Calculated properties

We ran LDA on AsGaOSi (P4/nmm) (using the CrAsSiO cell parameters) (remark: doubtful) and found that its electronic DOS in a window of about ±0.2 eV centered on the Fermi energy is 0.455 states/eV per atom.
When trigonal Se (P3121) is calculated with rev-vdW-DF2, the frequency of the lowest Γ-point optical mode (negative values denote imaginary frequencies) is 122.0 cm-1, the average κ_L at room temperature is 2.795 W/m-K, the lattice thermal conductivity perpendicular to the c axis at room temperature is 1.710 W/m-K, the lattice thermal conductivity κ_L along c at room temperature is 4.964 W/m-K and the isotropic average of the lattice thermal conductivity tensor at room temperature in the absence of isotopic disorder is 2.853 W/m-K. Experiment gives Se (P3121) a thermal conductivity of 2.04 W/(m K) (300 K), a thermal conductivity of 1.31 W/(m K) (gray, in the basal plane, 300 K) and a thermal conductivity of 4.52 W/(m K) (gray (trigonal), along c, 298 K).
We ran PET-OMAD-S (machine-learned potential) on RbTlGeCl5Br (Imm2) and found that its VRH shear modulus G is 7.19 GPa, its isotropic Young's modulus in the Voigt–Reuss–Hill (VRH) scheme is 18.59 GPa, its maximum zone-centre vibrational frequency of the computational cell is 299.7 cm-1, its formation energy referenced to the I4mm phases of Rb2GeCl5Br and Tl2GeCl5Br is 1.030 meV/atom, its Voigt-Reuss-Hill Poisson ratio ν_VRH is 0.293 and its polycrystalline longitudinal sound velocity is 2.399 km s⁻¹.
We ran HLE17 on Mo4Nb2W3 (P-3m1) and found that its electronic DOS in a window of about ±0.2 eV centered on the Fermi energy is 0.565 states/eV per atom.
We ran LDA on Br6InMnV (P312) and found that its atomic volume is 27.5 A^3/atom.
We ran BEEF-vdW on AgAsBa2 (Fm-3m) and found that its elastic tensor component C44 is 16.01 GPa, its Voigt-Reuss-Hill Poisson ratio ν_VRH is 0.236, its polycrystalline longitudinal sound velocity is 3.147 km s⁻¹, its transverse wave speed c_T in a polycrystalline solid is 1.849 km s⁻¹ and its Debye temperature derived from elastic moduli is 189.2 K.
We ran AFQMC on Mg2ZnAs2 (P3m1) and found that its energy of cohesion is 2.679 eV atom⁻¹.
We ran HSE06 on Cd2MgS2Se (Imm2) (under an applied pressure of 1 GPa) and found that its frequency of the lowest Γ-point optical mode (negative values denote imaginary frequencies) is 51.79 cm-1.
We ran r2SCAN+rVV10 on CdNi4Sc (F-43m) and found that its electronic DOS in a window of about ±0.2 eV centered on the Fermi energy is 0.624 states/eV per atom.
When Cs3F4Tl (R3m) (under biaxial strain of +2% in the (0001) plane) is calculated with TM, the atomic volume is 25.7 A^3/atom.
When In2GaBAs4 (Pmm2) is calculated with PBEsol (remark: without LO-TO splitting), the highest phonon wavenumber at q = 0 (without LO–TO splitting) is 542 cm-1.
We ran BEEF-vdW on B2F10Li3Na (C2/m) (under biaxial strain of -0.5% in the (001) plane) and found that its strain energy is 0.303 meV/atom and its mean biaxial stress (tension positive) is -0.413 GPa.